HSE06 run on Cl_i in amorphous InGaZnO4, at a site where it rests at charge -1 as a chloride ion, with Cl bonded to Ga at 2.50 Å, In at 2.66 Å, Zn at 2.77 Å, In at 2.96 Å, Fermi level at the conduction band minimum, against ½Cl2 (remark: a learned potential made the glass; not checked against measurements; one site in one model) finished: defect formation energy, q = -1 = -0.74 eV
LDA run on rutile TiO2 with 1 Be for Ti and 2 interstitial H in 8 formula units, lowest arrangement found, stress-free, space group P1, the ideal rutile cell's axes a ≤ b (remark: not checked against measurements; the rutile cell is partly reconstructed) finished: lattice parameter along the a axis = 4.543 Å, b lattice parameter = 4.654 Å, cell length c = 2.901 Å, volume per formula unit = 30.66 Å³, max(abs(α − 90°), abs(β − 90°), abs(γ − 90°)) = 0.6 degrees
optB88-vdW//r2SCAN+rVV10 run on clean TiN(100) surface, reaction [CH3O]* + Ru(EtCp)2 → EtCp* + [CH3O]Ru(EtCp)* (Ru(EtCp)2 = bis(ethylcyclopentadienyl)ruthenium) at a full inhibitor layer of trimethoxy(phenyl)silane (bound by SiPh(OMe)3 → SiC8H11O2* + CH3O*; 1.1 per nm²), less one molecule per cell,, lateral cell area: 1.78 nm² (remark: not checked against measurements; the separated products may be too high) finished: reaction energy between isolated reactants and isolated products = 2.21 eV
B3LYP-D4/C-PCM run on the aqueous cleavage of the Si-Si bond of SiH2(OH)-SiH2SiH3 (a cluster model of silicon) by HF, 3 further explicit waters, etchant at 1 mol/L, associative path (remark: this method missed its lab check) finished: free energy difference at 25 °C between the two points that fix the ωB97M-V barrier (upper minus lower) = 94.9 kJ/mol
r2SCAN ΔSCF on r2SCAN+rVV10 geometries run on gaseous tris(dimethylamido)indium (In(NMe2)3), C atom (bonded to 3 H and N; one of 6 alike), isolated-molecule calculation (remark: its lab check passed, but lacked some of these elements) finished: C 1s binding energy (referenced to the vacuum level, calibrated to one measured line) = 290.94 eV, shift in C 1s core ionisation energy relative to carbon attached to 4 H in CH4 gas = 0.10 eV, initial-state component of the C 1s binding energy shift with respect to C coordinated by 4 H atoms in gaseous CH4 = 0.95 eV, final-state term of ΔBE(C 1s) vs. gas-phase CH4 (reference C bonded to 4 H) = -0.85 eV
r²SCAN run on amorphous In-Ga-Zn-O (In:Ga:Zn = 2:1:1), Zn atom (bonded to 5 O at 2.01 to 2.34 Å), non-defective cell, melt-quench realization 4 (remark: such values missed their lab check; a learned potential made the glass) finished: ⁶⁷Zn quadrupolar coupling constant C_Q = 4.9 MHz, electric field gradient asymmetry parameter = 0.40
ωB97M-V/C-PCM//B3LYP-D4 run on the aqueous cleavage of the Si-N bond of Si(NHSiH3)F2-NHSiH3 (a cluster model of silicon nitride) by water, 3 further explicit waters, in pure water, associative path (remark: this method missed its lab check; the change with temperature is unreliable; ωB97M-V's Si-N barriers are far below those from measured etch rates) finished: lg(k/s⁻¹) per bond from Eyring theory in pure H2O at 80 °C = 4.8, lg(k/s⁻¹) per bond from Eyring theory in pure H2O at 160 °C = 4.5
HSE06 run on a vacancy of W beside an adatom of H in free-standing monolayer 2H-WSe2 (remark: not checked against measurements) finished: formation energy when neutral (from H2 gas and bcc W) = 5.77 eV